Simulation summary

At the rev-vdW-DF2//r2SCAN+rVV10 level, the removal of one surface atom as H2O(g) on fluorinated anatase TiO2(101), with 5.2 terminal F and 5.2 bridging F per nm², after adsorbing 3.4 HF per nm² (simulation cell with a 1.16 nm² cross-section parallel to the surface) (remark: not checked against measurements; a rebuilt layer, which a real surface needn't reach; an upper bound) shows a ΔE_removal at the most favorable site found, with any ligands drawn from the surface of 1.06 eV.